Simulation summary

According to HSE, a substitutionally disordered alloy of Mg0.1Zn0.9SiAs2 (I-42d, tetragonal) has a calculated bandgap of 1.78 eV.